Simulation summary

Calculations on Mg3TeO6 [R-3] with r²SCAN yield a lattice thermal conductivity along the most conductive direction at room temperature (BTE, r2SCAN) of 8.41 W/m·K.
Calculations on Ag2CdSiTe3Se [Cm] with r2SCAN+rVV10 yield a lattice thermal conductivity along the most conductive direction at room temperature (BTE, r2SCAN) of 0.61 W/m·K.
Calculations on Sr2GeO4 [I4/mmm] with r²SCAN yield a lattice thermal conductivity along the most conductive direction at room temperature (BTE, r2SCAN) of 10.28 W/m·K.
With r²SCAN, we obtain for Ga2CS [I-42d] a lattice thermal conductivity along the most conductive direction at room temperature (BTE, r2SCAN) of 29.24 W/m·K.
With r²SCAN, we obtain for NdSeF [P4/nmm] a lattice thermal conductivity along the most conductive direction at room temperature (BTE, r2SCAN) of 4.77 W/m·K.
Calculations on CuAu-type CuGaSe2 with r²SCAN yield a lattice thermal conductivity along the most conductive direction at room temperature (BTE, r2SCAN) of 10.20 W/m·K.
With r²SCAN, we obtain for Ag4Bi2O5 [Pnna] a lattice thermal conductivity along the most conductive direction at room temperature (BTE, r2SCAN) of 1.15 W/m·K.
Calculations on CuPdSbS3 [P212121] with r²SCAN yield a lattice thermal conductivity along the most conductive direction at room temperature (BTE, r2SCAN) of 4.32 W/m·K.
Calculations on InGa3O6 [R3] (temperature: 300) with r²SCAN yield a lattice thermal conductivity along the most conductive direction at room temperature (BTE, r2SCAN) of 9.64 W/m·K, an average LTC at room temperature excluding isotope scattering, from r2SCAN Boltzmann transport calculations of 9.28 W/m·K, a τ_4ph⁻¹/τ_tot⁻¹ for heat-carrying modes (r2SCAN-BTE, T = 300 K) of 4.2 %, a r2SCAN BTE mean free path Λ_50 at 50% thermal conductivity accumulation at room temperature of 60.3 nm, a lattice contribution to the thermal conductivity along a at room temperature (Boltzmann transport, r2SCAN functional) of 9.04 W/m·K and a b-axis κ_l at room temperature obtained by solving the BTE with the r²SCAN functional of 9.04 W/m·K.
Calculations on Ba4PdO6 [R-3c] with r²SCAN yield a lattice thermal conductivity along the most conductive direction at room temperature (BTE, r2SCAN) of 3.25 W/m·K.
With r²SCAN, we obtain for Ca9Sn3O2 [P-3m1] a lattice thermal conductivity along the most conductive direction at room temperature (BTE, r2SCAN) of 4.35 W/m·K.
With r2SCAN+rVV10, we obtain for Ga4Sb3P [P-43m] a lattice thermal conductivity along the most conductive direction at room temperature (BTE, r2SCAN) of 22.63 W/m·K.
Calculations on MgCdO2 [R-3m] with r²SCAN yield a lattice thermal conductivity along the most conductive direction at room temperature (BTE, r2SCAN) of 9.04 W/m·K and a κ_L(isotopically pure)/κ_L(natural) − 1 (r2SCAN, 300 K) of 2.71 %.
With r²SCAN, we obtain for CuPt-type InGaP2 a lattice thermal conductivity along the most conductive direction at room temperature (BTE, r2SCAN) of 45.95 W/m·K.
Calculations on sulvanite-type Cu3VTe4 [P-43m] with r2SCAN+rVV10 yield a lattice thermal conductivity along the most conductive direction at room temperature (BTE, r2SCAN) of 6.79 W/m·K.
With r²SCAN, we obtain for baddeleyite-type NbON [P21/c] a lattice thermal conductivity along the most conductive direction at room temperature (BTE, r2SCAN) of 20.49 W/m·K.
With r²SCAN, we obtain for MgHgSeS [P3m1] (temperature: 300) a lattice thermal conductivity along the most conductive direction at room temperature (BTE, r2SCAN) of 2.60 W/m·K, an average LTC at room temperature excluding isotope scattering, from r2SCAN Boltzmann transport calculations of 2.09 W/m·K, a τ_4ph⁻¹/τ_tot⁻¹ for heat-carrying modes (r2SCAN-BTE, T = 300 K) of 32.9 %, a r2SCAN BTE mean free path Λ_50 at 50% thermal conductivity accumulation at room temperature of 8.7 nm, a lattice contribution to the thermal conductivity along a at room temperature (Boltzmann transport, r2SCAN functional) of 2.60 W/m·K and a b-axis κ_l at room temperature obtained by solving the BTE with the r²SCAN functional of 2.60 W/m·K.
Calculations on K3BAs2 [C2/c] with r²SCAN yield a lattice thermal conductivity along the most conductive direction at room temperature (BTE, r2SCAN) of 0.85 W/m·K and a κ_L(isotopically pure)/κ_L(natural) − 1 (r2SCAN, 300 K) of 0.8 %.
With r²SCAN, we obtain for Ba6SnNb4O18 [R-3m] a lattice thermal conductivity along the most conductive direction at room temperature (BTE, r2SCAN) of 3.35 W/m·K.
With r²SCAN, we obtain for BaMg2(AsO4)2 [R-3] a lattice thermal conductivity along the most conductive direction at room temperature (BTE, r2SCAN) of 4.25 W/m·K.
Calculations on CdGaPS [R3m] with r²SCAN yield a lattice thermal conductivity along the most conductive direction at room temperature (BTE, r2SCAN) of 20.64 W/m·K.
With r²SCAN, we obtain for zinc-blende BP [F-43m] a lattice thermal conductivity along the most conductive direction at room temperature (BTE, r2SCAN) of 470.27 W/m·K and a κ_L(isotopically pure)/κ_L(natural) − 1 (r2SCAN, 300 K) of 11.4 %.
Calculations on SrPrAl3O7 [Cmm2] with r²SCAN yield a lattice thermal conductivity along the most conductive direction at room temperature (BTE, r2SCAN) of 3.51 W/m·K.
Calculations on Cu2CdSn3S8 [R-3m] with r²SCAN yield a lattice thermal conductivity along the most conductive direction at room temperature (BTE, r2SCAN) of 5.04 W/m·K.